Calculated properties

DFT-PBE predicts that Hf1 Mo2 Re1 S8 (P3m1) (remark: doubtful: the smearing may have much effect on the result) has a net magnetization of 0.0 μB per atom.
PBE+U predicts that AgV5O8 (Pmna) has a net magnetization of 0.7 μB per atom.
DFT-PBE predicts that Co1 Fe1 Mn1 Pt1 (P4mm) has a net magnetization of 2.2 μB per atom.
DFT (LDA) gives As1 Br1 Mn2 (P3m1) (remark: doubtful: it relaxed to a cell whose proportions differ from the given one's by over 8%) a net magnetization of 0.1 μB per atom.
DFT-PBE predicts that a sheet of S4 Ti1 V1 has a net magnetization of 0.0 μB per atom.
DFT-PBE predicts that Co1 Fe1 Ni4 Pt2 (Pmmm) ((001)-plane biaxial strain: +1.6%) has a net magnetization of 1.0 μB per atom.
DFT (r2SCAN) predicts that Rb2LiMoF6 (Fm-3m) (on the lattice of Cs2LiMoF6) has a net magnetization of 0.3 μB per atom.
rev-vdW-DF2 predicts that Mg2Mn2SSeTe2 (P4mm) (remark: not the ground state) has a net magnetization of 1.2 μB per atom.
PBE+U gives F6 In1 K1 Ni1 (Imma) a net magnetization of 0.0 μB per atom.
optB88-vdW+U gives vanadium dioxide (P4₂/mnm) (lattice fixed to that of NbO₂) a net magnetization of 0.3 μB per atom.
DFT (r2SCAN) predicts that Ag1 Cr1 Cu2 O4 (C2/c) has a net magnetization of 0.1 μB per atom.
DFT (r2SCAN) predicts that Cu1 F7 Mn1 Na2 (Imma) has a net magnetization of 0.3 μB per atom.